Calculated properties

- triclinic C34H44 (P-1), at 3 GPa: HSE06+D3 CBM effective mass 2.24 m0
- tetragonal CdInGaGeN4 (I-4): r²SCAN CBM effective mass 0.11 m0
- monoclinic Ba2HfSe4 (P21/m), +3.38% shear, axes [100] and [010]: GGA-PBEsol CBM effective mass 0.63 m0
- rhombohedral As2O3 (R3m), uniaxially strained by -3% along [1-100]: r2SCAN+D3(BJ) CBM effective mass 1.22 m0
- monoclinic K3Rb3H4F2 (C2): r²SCAN CBM effective mass 0.65 m0
- rhombohedral Tl3WO3F3 (R3), at 4 GPa: BEEF-vdW CBM effective mass 0.74 m0
- orthorhombic CaCrO4 (Imma): LAK (remark: doubtful) CBM effective mass 2.68 m0
- tetragonal CI4 (I-42m): r2SCAN+D3(BJ) CBM effective mass 0.74 m0
- C13H10N4O5 (C2), at 1 GPa: HISS (remark: doubtful) CBM effective mass 2.75 m0
- GeCl3F3Si (C2/m), at 1 GPa: rVV10 CBM effective mass 0.79 m0
- monoclinic C6H4Br2O2S (Pc), (001) plane strained biaxially by +2%: rVV10 CBM effective mass 0.92 m0
- BaSrPb2Zn2N4 (Amm2): revTPSS CBM effective mass 0.22 m0
- RbTe (P-62m), at 2 GPa: GLLB-SC CBM effective mass 0.21 m0
- monoclinic CaGa4O7 (C2/c), uniaxially strained by +0.5% along [010]: GLLB-SC CBM effective mass 0.42 m0
- tetragonal RbCl2 (I4/mmm), (110) plane strained biaxially by +1.5%: GGA-PBEsol CBM effective mass 1.24 m0
- cubic UPtCu4 (F-43m): HSE CBM effective mass 4.37 m0